First-principles data

Q: What does r²SCAN give for Cl substituted for Si at the (211) twin boundary of C11b-type WSi2 (1 solute atom per 0.85 nm²) (remark: not checked against measurements)?
A: The impurity segregation energy at the most favourable site with respect to a substitutional lattice site in bulk WSi2 (negative = exothermic) is -1.93 eV.